Calculated properties

## Hf3 S1 Se9 Zr2 [Cm]
rVV10 results
remark: without LO-TO splitting
highest zone-center phonon: 280 cm-1

## Fe1 Ge3 [P-1]
MACE-MPA-0 (machine-learned potential) results
remark: without LO-TO splitting
highest zone-center phonon: 235 cm-1

## Ba4 Ca1 F10 [I4/m]
PET-MAD-S 1.6 (machine-learned potential) results
remark: without LO-TO splitting
highest zone-center phonon: 323 cm-1

## Au4 Hf1 V1 [P4/mmm]
GGA-PBEsol results
remark: without LO-TO splitting
highest zone-center phonon: 207 cm-1

## Fe2 Mg1 Sc3 [P4/mmm]
SevenNet-0 (machine-learned potential) results
remark: without LO-TO splitting
highest zone-center phonon: 215 cm-1

## FeRhCu2 [I-4m2]
MACE-MPA-0 (machine-learned potential) results
remark: without LO-TO splitting
highest zone-center phonon: 222 cm-1

## YSc2ZrSb2 [I4mm]
GGA-PBEsol results
remark: without LO-TO splitting
highest zone-center phonon: 262 cm-1

## CsK4H5 [C2/m]
PET-OMAD-S+D3(BJ) (machine-learned potential) results
remark: without LO-TO splitting
highest zone-center phonon: 803 cm-1

## B1 Fe1 Ir1 [Fdd2]
MACE-MPA-0 (machine-learned potential) results
remark: without LO-TO splitting
highest zone-center phonon: 705 cm-1

## Ag1 B1 Ge1 O4 [I-4]
MACE-MPA-0+D3(BJ) (machine-learned potential) results
remark: without LO-TO splitting
highest zone-center phonon: 912 cm-1

## Ag3 Ca4 Rh1 [R-3m]
GGA-PBEsol results
remark: without LO-TO splitting
highest zone-center phonon: 210 cm-1

## As1 F1 La1 Rh1 [P4/nmm]
PET-MAD-S 1.6 (machine-learned potential) results
remark: without LO-TO splitting
highest zone-center phonon: 250 cm-1

## Cu1 Mn4 S8 [F-43m]
PET-OMat-S (machine-learned potential) results
remark: not the ground state; without LO-TO splitting
highest zone-center phonon: 378 cm-1

## Ge1 Pb4 Se5 [I4]
SevenNet-0 (machine-learned potential) results
remark: without LO-TO splitting
highest zone-center phonon: 169 cm-1

## Al5 Sr1 Zn2 [Immm]
GGA-PBEsol results
remark: without LO-TO splitting
highest zone-center phonon: 363 cm-1

## Mo1 O4 Ta1 [I41md]
GGA-PBEsol results
remark: without LO-TO splitting
highest zone-center phonon: 752 cm-1

## Hf5In3 [P4/mmm]
GGA-PBEsol results
remark: without LO-TO splitting
highest zone-center phonon: 159 cm-1

## Ca1 Ga1 Si1 Zn2 [I-4m2]
PET-OMat-S (machine-learned potential) results
remark: without LO-TO splitting
highest zone-center phonon: 224 cm-1

## H4 Ni1 Rb2 [I4/mmm]
GGA-PBEsol results
remark: without LO-TO splitting
highest zone-center phonon: 1841 cm-1

## Ag2 Ga1 S3 [Cc]
PET-OMat-S (machine-learned potential) results
remark: without LO-TO splitting
highest zone-center phonon: 322 cm-1

## Cu1 O1 S1 Sc1 [P4/nmm]
r²SCAN results
remark: without LO-TO splitting
highest zone-center phonon: 592 cm-1

## O5 Sc2 Sr2 [C2/m]
GGA-PBEsol results
remark: without LO-TO splitting
highest zone-center phonon: 600 cm-1

## AgBiOSe [P4/nmm]
MACE-MPA-0 (machine-learned potential) results
remark: without LO-TO splitting
highest zone-center phonon: 385 cm-1

## Ag2 Ba1 Sr1 Zn2 [P-3m1]
GGA-PBEsol results
remark: without LO-TO splitting
highest zone-center phonon: 149 cm-1